First-principles data

compound, space group, theory, mean net atomic charge of Er from Bader analysis [e], mean net atomic charge of Os from Bader analysis [e], mean net atomic charge of Ge from Bader analysis [e]
Er3Ge13Os4, "Pm-3n, #223", r2SCAN meta-GGA, 1.70, -1.02, -0.08